DFT results

La3LuO6 (space group R-3); vdW-DF-cx (remark: doubtful: it includes the strain energy of another functional's geometry); formation energy -3.62 eV/atom
Zr2GeSiO8 (space group R3m); MACE-MPA-0+D3(BJ) (machine-learned potential); formation energy -2.73 eV/atom
CaMnTe2 (space group C2/m, monoclinic); MACE-MPA-0 (machine-learned potential); formation energy -0.83 eV/atom
AuCu2Sn (space group F-43m, cubic); r2SCAN+rVV10 (remark: doubtful: it includes the strain energy of another functional's geometry); formation energy 0.08 eV/atom